Simulation summary

## α-cristobalite SiO2(101) with 4.9 single silanols per nm², band of the bend of OH bonded to Hf and Si (one mode per cell) at the reacting site after the step Ge-O-H* + HfCl4 → Ge-O-HfCl3* + HCl (earlier: GeCl4 binds at O-H and loses Cl as HCl, then H2O replaces the grafted group's Cl with OH, releasing HCl (three times)), 1.6 nm² cell
PBEsol results
remark: not checked against measurements; the product may have lower forms; rough, from few k-points
infrared intensity (per cell, summed over both in-plane directions): 97 km/mol